Computed values

LDA on r2SCAN+rVV10 geometries predicts that an isolated slab with 6 metal-atom layers built from bulk P42/nmc Hf$_{0.5}$Zr$_{0.5}$O$_2$ in the (101) orientation (indices on a 3.6×3.6×5.2 Å cell, alternating Hf and Zr planes, no adsorbates, 2 Sm substituting Hf plus 1 O vacancy per 45 Å² supercell, dopants in the mid-film layers) (remark: not checked against measurements; the doped film is only metastable; includes a rearrangement of a face) has a solution energy of Sm taking up bixbyite Sm$_2$O$_3$ and giving off monoclinic HfO$_2$ of -0.289 eV per Sm and a vacuum-level step change abs(ΔE$_{vac}$(doped) − ΔE$_{vac}$(undoped)) of 0.46 eV.